Q: What does MN15-L give for InSbSSe2 [P3m1]?
A: The average electron effective mass is 0.19 mₑ.

Task: estimate the PBEsol+SOC result for In₃Se [#44] (remark: doubtful: it includes the strain energy of another functional's geometry).
Answer: ΔEf -0.16 eV atom⁻¹